Calculated properties

Task: estimate the harmonic transition-state theory on r²SCAN+rVV10//rev-vdW-DF2 result for HCOOH* → COOH* + H* on Mo(321) already carrying 2.7 × 10¹⁴ CH2CHCH2/cm² (supercell area of 1.11 nm²) (remark: the same calculation in rev-vdW-DF2 missed its lab check on clean surfaces' barriers; the barrier may be too high, as the path starts above the reactants' lowest state; any barrier to entering the layer is left out).
Answer: log10 γ (reaction probability per gas-phase collision with the surface, no blocking by the layer, 300 °C) 0.0

Q: What does harmonic transition-state theory on RPBE//rev-vdW-DF2 give for the reaction Ru(cymene)(chd)* → Ru(cymene)* + chd* on Ru(10-15) precovered with 5.9 CO per nm² (1.69 nm² cell, chd: 1,3-cyclohexadiene, cymene: p-cymene) (remark: any barrier to entering the layer is left out; may be too fast, as any rise to the separated fragments isn't counted)?
A: The log10 γ (reaction probability per gas-phase collision with the surface, no blocking by the layer, 300 °C) is -21.8.

Q: What does harmonic transition-state theory on rev-vdW-DF2 give for bond cleavage in HCOOH* yielding HCOO* and H* on the (111) facet of Rh after preadsorption of 1.9 C5H4Et per nm² (supercell area of 1.57 nm²) (remark: this method missed its lab check on clean surfaces' barriers; any barrier to entering the layer is left out)?
A: The log10 γ (reaction probability per gas-phase collision with the surface, no blocking by the layer, 300 °C) is 0.0.